Task: estimate the DFT (r2SCAN) result for an O atom (bonded to 1 In, 1 Ga and 1 Zn; 2.51 Å from the defect) at interstitial H (charge +1; as a hydroxyl; nearest metals Ga at 2.6 Å, In at 2.8 Å, Ga at 2.9 Å, Zn at 3.0 Å and Zn at 3.4 Å) in amorphous InGaZnO4 of low density (4.75 g/cm³) (remark: not checked against measurements; a learned potential made the glass; without the cell's charged background, about 0.2 eV higher per unit of positive charge; with the core hole its sign may differ).
Answer: initial-state O 1s core-level shift (CLS) from the mean O binding energy in the defect-free film 0.00 eV and initial-state ΔBE(O 1s) vs. the same atom without the defect 0.09 eV